Computed values

According to transition-state theory on r²SCAN+rVV10, the reaction SiH2CH3* → SiH* + CH4(g) (elimination from an adsorbed fragment; the group's CH3 leaves with one of its own H atoms) at the two atoms of one dimer (Si-SiH2CH3 and Si-H) on otherwise H-saturated Si(001)(2×1) (2.36 nm² cell) (remark: not checked against measurements) has a log₁₀ of the first-order rate constant for barrier crossing at 400 °C, in s⁻¹ of -6.9, a log₁₀ of the first-order rate constant for barrier crossing at 600 °C, in s⁻¹ of -2.2, a log₁₀ of the first-order rate constant for barrier crossing at 800 °C, in s⁻¹ of 0.7 and a log₁₀ of the first-order rate constant for barrier crossing at 1000 °C, in s⁻¹ of 2.7.
According to transition-state theory on RPBE//r²SCAN+rVV10, the reaction O-Mg(C5H5)* + H2O → O-Mg(OH)* + CpH (co-reactant's ligand exchange; following O-H* + MgCp2 → O-Mg(C5H5)* + CpH; the grafted Mg is bonded to one O and one OH of the surface) on silanol-terminated SiO2(101) in the α-cristobalite structure, αOH = 4.9 OH/nm² (single silanols only) (1.63 nm² cell) (remark: r2SCAN+rVV10 missed its lab check on barriers; the products lie above the transition state) has a log10 of the rate constant in s⁻¹ from the adsorbed state at 400 °C of 10.4.